Simulation summary

formula	space group	system	theory	result
RaCrF6	R-3m	-	DFT-PBEsol	calculated energy band gap 0.0 eV
Nb2CN	P-3m1	+1.5% biaxial strain in the (10-10) plane	DFT-PBEsol	D(E) averaged from about 0.4 eV below to about 0.4 eV above E$_{F}$ 0.404 states/eV per atom; strain energy 9.389 meV/atom; mean in-plane stress (negative in compression) 9.357 GPa